* amorphous Ga-Zn oxide (Ga:Zn = 2:1), Ga atom (bonded to 4 O at 1.84 to 1.87 Å), defect-free, quenched sample 5: r²SCAN (remark: such values missed their lab check; a learned potential made the glass) nuclear quadrupole coupling constant C_Q of ⁷¹Ga 10.9 MHz, quadrupolar asymmetry 0.58
* WC [P-6m2, hexagonal], vacancy-mediated Au diffusion, W-site substitutional–vacancy pair, vacancy also on the W site: PBEsol on r2SCAN geometries (remark: not checked against measurements; activation energies built on it missed their lab check) barrier to migration parallel to the (001) plane 4.22 eV, upper limit on the migration energy for diffusion in all three dimensions 4.77 eV, highest saddle-point energy for solute jumps, relative to the most stable solute–vacancy pair 3.19 eV